Calculated properties

When the reaction O-H* + Mo(NtBu)2(NMe2)2 → O-Mo(NtBu)2(NMe2)* + HNMe2 (Mo(NtBu)2(NMe2)2 = bis(tert-butylimido)bis(dimethylamido)molybdenum) at a full inhibitor layer of trimethoxy(propyl)silane (bound by Si(nPr)(OMe)3 + H* → SiC5H13O2* + CH4O; 2.8 per nm²), less one molecule per cell, on amorphous SiO₂ with 4.1 OH/nm² (1.45 nm² cell) is calculated with r2SCAN+rVV10 (remark: one patch of a glass that a learned potential made; the slab has a lower form), the reacting H-N distance at the transition state is 1.08 Å, the reacting Mo-O distance at the transition state is 3.04 Å, the reacting O-H distance at the transition state is 1.51 Å and the reacting Mo-N distance at the transition state is 2.15 Å.
When the reaction O-H* + Hf(NEtMe)4 → O-Hf(NEtMe)3* + HNEtMe (Hf(NEtMe)4 = tetrakis(ethylmethylamido)hafnium) at a full inhibitor layer of trimethoxy(propyl)silane (bound by Si(nPr)(OMe)3 + H* → SiC5H13O2* + CH4O; 2.5 per nm²), less one molecule per cell, on amorphous HfO₂ with 6.7 OH/nm² (1.19 nm² cell) is calculated with r2SCAN+rVV10 (remark: one patch of a glass that a learned potential made), the reacting H-N distance at the transition state is 1.38 Å, the reacting Hf-O distance at the transition state is 2.23 Å, the reacting O-H distance at the transition state is 1.17 Å and the reacting Hf-N distance at the transition state is 2.20 Å.
We ran r2SCAN+rVV10 on the reaction [C2H2N3]H* + Hf(NMe2)4 → [C2H2N3]Hf(NMe2)3* + HNMe2 (Hf(NMe2)4 = tetrakis(dimethylamido)hafnium) at a full inhibitor layer of 1,2,4-triazole (bound by triazole → C2H3N3*; 3.8 per nm²), less one molecule per cell, on clean Ru(0001) (1.57 nm² cell) and found that its reacting H-N distance at the transition state (shorter of two) is 1.29 Å, its reacting H-N distance at the transition state (longer of two) is 1.34 Å, its reacting Hf-N distance at the transition state (shorter of two) is 2.24 Å and its reacting Hf-N distance at the transition state (longer of two) is 2.53 Å.
We ran r2SCAN+rVV10 on the reaction N-H* + Hf(NMe2)4 → N-Hf(NMe2)3* + HNMe2 (Hf(NMe2)4 = tetrakis(dimethylamido)hafnium) at a full inhibitor layer of butanal (bound by butanal → C4H8O*; 0.9 per nm²) on a-Si₃N₄ with 4.3 NH₂/nm² and 4.3 NH/nm² (1.16 nm² cell) (remark: one patch of a glass that a learned potential made; the slab has a lower form) and found that its reacting H-N distance at the transition state (shortest of 4) is 1.02 Å, its reacting H-N distance at the transition state (longest of 4) is 2.15 Å, its reacting Hf-N distance at the transition state (shorter of two) is 2.34 Å and its reacting Hf-N distance at the transition state (longer of two) is 2.52 Å.
We ran r2SCAN+rVV10 on the reaction O-H* + Hf(NMe2)4 → O-Hf(NMe2)3* + HNMe2 (Hf(NMe2)4 = tetrakis(dimethylamido)hafnium) at a full inhibitor layer of 3-hexyne (bound by hexyne + H* → C6H11*; 2.8 per nm²), less one molecule per cell, on Cu₂O(100) model of the Cu native oxide, with 5.6 bridging OH sites per nm² (1.43 nm² cell) and found that its reacting H-N distance at the transition state is 1.12 Å, its reacting Hf-O distance at the transition state is 3.03 Å, its reacting O-H distance at the transition state is 1.40 Å and its reacting Hf-N distance at the transition state is 2.21 Å.